LaCu$_{2}$F$_{8}$ (C2); r2SCAN; partial DOS of La 5d states at E$_{F}$ per eV and La atom 0.007; partial DOS of La 4f states at E$_{F}$ per eV and La atom 0.003; partial DOS of Cu 3d states at E$_{F}$ per eV and Cu atom 0.65; partial DOS of F 2p states at E$_{F}$ per eV and F atom 0.060
Ti$_{5}$CrMn$_{4}$ (P4/mmm); r2SCAN; partial DOS of Ti 3d states at E$_{F}$ per eV and Ti atom 0.47; partial DOS of Cr 3d states at E$_{F}$ per eV and Cr atom 0.21; partial DOS of Mn 3d states at E$_{F}$ per eV and Mn atom 0.83